DFT results

With r2SCAN, we obtain for Se_Ru at the (0001) I2 stacking fault in Ru (P6<sub>3</sub>/mmc) a Bader charge of Se (on the site nearest the fault plane) of -0.38 e, a distance from Se to its nearest atom (on the site nearest the fault plane) of 2.687 Å, a Bader charge of Se (far from the fault) of -0.34 e, a distance from Se to its nearest atom (far from the fault) of 2.656 Å and a relaxation volume (far from the fault) of 2.6 Å³.

With transition-state theory on rev-vdW-DF2//r²SCAN+rVV10, we obtain for the reaction O-H* + IiPr → O* and (IiPr·H)* (IiPr = 1,3-diisopropylimidazol-2-ylidene) on methylated amorphous SiO2 (a model of SiOCH), with 2.8 Si-CH3 and 1.4 OH per nm² (1.45 nm² cell, gas at 10 Pa) (remark: this method missed its lab check on sticking probabilities; no saddle was found; one patch of a glass that a learned potential made; the product can fall back, so it assumes a further step that takes 1 s; the slab may have a lower form) a log10 of the net rate per site in s⁻¹, ignoring competing reactions (150 °C) of 2.1, a log10 of the net rate per site in s⁻¹, ignoring competing reactions (250 °C) of -1.2, a log10 of the net rate per site in s⁻¹, ignoring competing reactions (350 °C) of -3.4 and a log10 of the net rate per site in s⁻¹, ignoring competing reactions (450 °C) of -5.0.

Calculations on the loss of one H atom from adsorbed CH<sub>3</sub>C(CH<sub>3</sub>)OH to the Mo(110) surface, leaving CH<sub>3</sub>C(CH<sub>2</sub>)OH* and H* with r²SCAN+rVV10//rev-vdW-DF2 (remark: not checked against measurements) yield a reaction energy (each species adsorbed separately) of -0.94 eV.

Calculations on an O atom (bonded to 2 Ga and 1 Zn; 3.70 Å from the defect) at interstitial H (charge -1; as H on metal; nearest metals Ga at 1.8 Å, Zn at 1.8 Å, Zn at 2.0 Å, Ga at 2.7 Å and In at 3.5 Å) in amorphous InGaZnO4 (cooled at 270 K/ps) with HSE06 on r²SCAN geometries (remark: such values missed their lab check; a learned potential made the glass; usually not the lowest form at this charge) yield a quadrupole coupling C_Q of ¹⁷O of 5.61 MHz.

Calculations on an O atom (bonded to 1 In, 1 Ga and 1 Zn at 1.82 to 2.17 Å) in amorphous In-Ga-Zn oxide (In:Ga:Zn = 1:3:2) (defect-free, quenched sample 1) with r2SCAN (remark: such values missed their lab check; a learned potential made the glass) yield a quadrupole coupling C_Q of ¹⁷O of 5.34 MHz and a field-gradient asymmetry η of 0.25.

Calculations on the gas-phase dissociation ReO3H⁺ (rearranged) → ReO3 + H⁺ with ωB97M-V//ωB97X-D3(BJ) (remark: not checked against measurements) yield a dissociation energy at 0 K of 7.13 eV.

Calculations on the reaction O-H* + Ru(PhEt)(Et-chd) → O-Ru(PhEt)(Et-chd·H)* (Ru(PhEt)(Et-chd) = (1-ethyl-1,4-cyclohexadiene)(ethylbenzene)ruthenium) on amorphous Al<sub>2</sub>O<sub>3</sub> film surface with an areal OH density of 7.2/nm² (1.11 nm² cell) with HSE06-D3(BJ)//r²SCAN+rVV10 (remark: r2SCAN+rVV10 missed its lab check on barriers; a lower path may exist; crowded by its periodic images; one patch of a glass that a learned potential made; the slab has a lower form) yield an activation barrier (from the adsorbed state) of 1.68 eV and a transition-state energy (relative to the separated reactants) of 0.32 eV.

Calculations on gaseous SiH3(NsBu2)⁺ (doublet, cation of: (di-sec-butylamino)silane (DSBAS)) with ωB97X-D3(BJ) yield a zero-point energy of 7.611 eV.

Calculations on HfCl4 adsorbed on a full inhibitor layer of bis(dimethylamino)dimethylsilane (bound by SiMe2(NMe2)2 + H* → SiC4H12N* + C2H7N; 1.7 per nm²), less one molecule per cell, on amorphous HfO<sub>2</sub> film surface with an areal OH density of 6.7/nm² (1.19 nm² cell, gas at 10 Pa) with transition-state theory on ωB97M-V//r²SCAN+rVV10 (remark: not checked against measurements; one patch of a glass that a learned potential made; with estimated vibrations) yield a log10 of the equilibrium fractional coverage by the intact molecule, ignoring reactions (250 °C) of 0.0.

With r²SCAN+rVV10//rev-vdW-DF2, we obtain for SiH2Cl2 adsorbed on Si-terminated C54-TiSi2(111) precovered with 8.8 Br per nm² (1.36 nm² cell) (remark: the same calculation in rev-vdW-DF2 missed its lab check on clean surfaces; the surface itself rearranges; the layer rearranges into a lower form than its reference; an adsorbed state may be short-lived; the search may have missed a lower arrangement of the layer; may include a further rebuilding of the surface; the layer is metastable; it binds differently on the clean surface) a change in adsorption energy from the clean surface (positive if weaker) of 0.15 eV.

Calculations on the gas-phase ion-pair formation e⁻ + Ir(EtCp)(C2H4) → Ir(EtCp)⁻ + C2H4⁺ + e⁻ with B2GP-PLYP-D3(BJ)//ωB97X-D3(BJ) (remark: not checked against measurements) yield a thermochemical threshold energy at 0 K of 12.40 eV.

Calculations on trimethoxy(propyl)silane adsorbed on amorphous TiO<sub>2</sub> film surface with an areal OH density of 4.1/nm² (1.46 nm² cell) with HSE06-D3(BJ)//r²SCAN+rVV10 (remark: not checked against measurements; one patch of a glass that a learned potential made) yield a molecular adsorption energy (negative if bound) of -1.49 eV.

Calculations on the loss of one H atom from adsorbed CH<sub>3</sub>CH<sub>2</sub>CH<sub>2</sub>C to the Ir(111) surface, leaving CH<sub>3</sub>CH<sub>2</sub>CHC* and H* with optB88-vdW//rev-vdW-DF2 (remark: not checked against measurements) yield a reaction energy (each species adsorbed separately) of 0.05 eV.

Calculations on an O atom (bonded to 3 In and 1 Ga; 2.80 Å from the defect) at an O vacancy holding one H (charge -1; as H on metal; the missing O was bonded to 1 In and 2 Ga; nearest metals Ga at 1.7 Å, Ga at 1.9 Å, In at 2.0 Å, In at 3.2 Å and Ga at 3.2 Å) in amorphous oxide of In and Ga in the atomic ratio 3:1 with LAK on r²SCAN geometries (remark: such values missed their lab check; a learned potential made the glass; it may ionize in a larger cell; metals trap two of the electrons, and in HSE06 such forms are almost never as stable as charge +1) yield a quadrupole coupling C_Q of ¹⁷O of -1.36 MHz.

With PBEsol, we obtain for the [011] step on the (100) surface of Al (Fm-3m) (unreconstructed, one layer high, from the vicinal (11 -1 1) surface with terraces 15.6 Å wide, mean over the Al atoms with 8 neighbours within 3.41 Å) an outward displacement from the bulk site (normal to the vicinal surface) of -0.01 Å and a mean change in its bond lengths from the bulk of 0.1 %.

With PBEsol on rescaled r²SCAN geometries, we obtain for an isolated 1.75 nm thick (0001) slab of MoP (P-6m2) (11 atomic layers, both faces Mo-terminated, with 5.5 H atoms/nm² adsorbed in an ordered layer on the top face, 300 K, current along [11-20]) (remark: not checked against measurements) a ballistic conductance per width (Fermi level shifted by -0.2 eV) of 13.0 G₀/nm, a ballistic conductance per width (Fermi level shifted by -0.1 eV) of 12.1 G₀/nm, a ballistic conductance per width (Fermi level shifted by +0.1 eV) of 11.7 G₀/nm and a ballistic conductance per width (Fermi level shifted by +0.2 eV) of 12.0 G₀/nm.

With harmonic transition-state theory on rev-vdW-DF2, we obtain for Al(CH<sub>3</sub>)<sub>2</sub>Cl<sub>2</sub>* + CoCl* -> Al(CH<sub>3</sub>)Cl<sub>2</sub>* + Co(CH<sub>3</sub>)Cl* on Al/Co-terminated CoAl (110) (remark: this method missed its lab check on barriers; a bond is so stretched that an adsorbate may be little more than its pieces; a pose with a barely broken bond is lower; the program warned about an electronic state; further bonds break past the saddle) a log10 of the forward rate constant in s⁻¹ (200 °C, per site at unit coverages) of 4.6, a log10 of the forward rate constant in s⁻¹ (300 °C, per site at unit coverages) of 6.0 and a log10 of the forward rate constant in s⁻¹ (400 °C, per site at unit coverages) of 6.9.

Calculations on SrAuSi<sub>3</sub> (I4mm) (r2SCAN structure) with LAK + Boltzmann transport with a constant mean free path (remark: the same calculation in r2SCAN missed its lab check; so anisotropic that a polycrystal's value can lie far from the mean) yield an ordinary weak-field Hall coefficient at 295 K (negative if electron-like) (field along a) of 8.09 ×10⁻¹⁰ m³/C, an ordinary weak-field Hall coefficient at 295 K (negative if electron-like) (field along c) of 7.18 ×10⁻¹⁰ m³/C and an ordinary weak-field Hall coefficient at 295 K (negative if electron-like) (averaged over directions) of 7.79 ×10⁻¹⁰ m³/C.

With ωB97M-V//ωB97X-D3(BJ), we obtain for the gas-phase dissociation tmeda → CH3NCH2CH2N(CH3)2 + CH3 (parent molecule: tetramethylethylenediamine) (remark: not checked against measurements) a bond dissociation energy at 0 K of 3.26 eV.

Calculations on an unsupported 8-cation-layer (101) slab cleaved from ferroelectric o-ZrO<sub>2</sub> (Pca21) (polar axis c, with 2 H2O taken up on each face per 37 Å² cell) with one-shot HSE06 on r²SCAN+rVV10 orbitals and geometries (remark: this method missed its lab check; it may have no barrier to the lower form; sensitive to the arrangement of H; only metastable; the k-mesh can miss a band edge) yield an ionisation energy (from the bulk band edge, polarization's positive face) of 5.72 eV and an ionisation energy (from the bulk band edge, polarization's negative face) of 7.67 eV.

With r²SCAN+rVV10, we obtain for a C atom (bonded to 2 H, and to 2 Si of the surface) of intact adsorbed CH2 on p(2×2) asymmetric-dimer reconstruction of clean Si(100) (coverage 0.85 per nm²) a bond length C-H of 1.09 Å, a shortest bond length C-Si (to the surface) of 1.90 Å, a longest bond length C-Si (to the surface) of 1.91 Å and a height above the adsorbate-free surface's top heavy atom of 1.1 Å.

With rev-vdW-DF2//r²SCAN+rVV10, we obtain for the etch step *Zn + *OH + HBr(g) → *Zn-Br + H2O(g) (HBr turning OH into H2O) on hydroxylated wurtzite ZnO(0001), with 5.6 bridging OH per nm² (1.08 nm² cell) (remark: not checked against measurements; the polar slab has an unscreened field) a reaction energy (from the separated reactants to the separated products) of -1.16 eV, a reaction energy (from the separated reactants to the separated products, at the best site found) of -1.38 eV and a reaction energy (from the separated reactants to the adsorbed products, before desorption) of -2.20 eV.

Calculations on missing O atom near the interface of amorphous Al<sub>2</sub>O<sub>3</sub> with amorphous In<sub>3</sub>GaZn<sub>2</sub>O<sub>8</sub> (2.6 Å into the amorphous In3GaZn2O8 from interface 1, at a site bonded to 3 In + 1 Zn, Fermi level at the VBM of amorphous In3GaZn2O8, against O2 molecules) with HISS (remark: one site in one model; the defect moves or rebonds away from this site; a lower structure may be missing; not checked against measurements) yield a formation energy (charge +2) of -1.81 eV.

Calculations on the reaction SiOCH(CH2N(CH3)2)(CH3)* → dmap* + Si* on Si-terminated NiSi2(111) (dmap: 1-dimethylamino-2-propoxide) with harmonic transition-state theory on rev-vdW-DF2 (remark: this method missed its lab check on barriers; no saddle was found on the path) yield a log10 of the forward rate constant in s⁻¹ (200 °C) of 12.1, a log10 of the forward rate constant in s⁻¹ (300 °C) of 12.4, a log10 of the forward rate constant in s⁻¹ (400 °C) of 12.6 and a log10 of the backward rate constant in s⁻¹ (300 °C, per site at unit coverages) of 7.4.

Calculations on the surface reaction HCOOH(ads) → HCO(ads) + OH(ads) on CO-covered Rh(111) (6.0 CO per nm²) (1.01 nm² cell) with RPBE//rev-vdW-DF2 (remark: the barrier may be too high, as the path starts above the reactants' lowest state; the clean surface's value is doubtful) yield an energy of the transition state less that on the clean surface, both relative to the gas of 0.16 eV.

Calculations on the sodium–technetium neutral-atom pair in isolation (lowest electronic state found, relative to the separate atoms) with scalar-relativistic r²SCAN (remark: not checked against measurements) yield an interaction energy (0.5 Å apart) of 944.3 eV, an interaction energy (0.6 Å apart) of 517.8 eV and an interaction energy (0.7 Å apart) of 304.0 eV.

With RPBE//r²SCAN+rVV10, we obtain for the etch step (*N)2(*NH)SiF + H2O(g) → (*N)(*NH)SiF(OH) + *NH (H2O breaking the Si-N back bond (to *N)) on β-Si3N4(0001) with 6.0 OH and 6.0 NH per nm² (1.50 nm² cell) (remark: r2SCAN+rVV10 missed its lab check on barriers; a higher saddle may lie on the way; the saddle covers only a later part of the step; the saddle covers only part of the step; the saddle may be that of another motion; the surface is metastable, as it has a lower form) a reverse barrier of 0.50 eV.

With PBEsol, we obtain for TlCu<sub>2</sub>Se<sub>2</sub> (I4/mmm) (r2SCAN structure) a mean Fermi velocity of 4.38 ×10⁵ m/s.

With RPBE//rev-vdW-DF2, we obtain for the reaction SiCl2OC(CH3)(CHC(CH3)(O))* → acac* + SiCl2* on Ni/Si-terminated NiSi(010) (axes b < a < c) (acac: acetylacetonate) (remark: not checked against measurements) a reaction energy (each species adsorbed separately) of -0.43 eV.

With r²SCAN+rVV10//rev-vdW-DF2, we obtain for solid Ga(BH4)(Me)2 (molecular crystal, space group P212121, 4 formula units per primitive cell) (remark: the same calculation in rev-vdW-DF2 missed its lab check on differences between like compounds) a static sublimation energy (no vibrations) of 65.5 kJ/mol and a sublimation enthalpy at 298 K of 59.2 kJ/mol.

With r2SCAN, we obtain for S bound to the Al vacancy in TiAl (P4/mmm) (S next to 8 Ti and 4 Al) (remark: run without spin, though r2SCAN would give the crystal moments) a Bader charge of S of -1.52 e and a Bader volume of S of 21.5 Å³.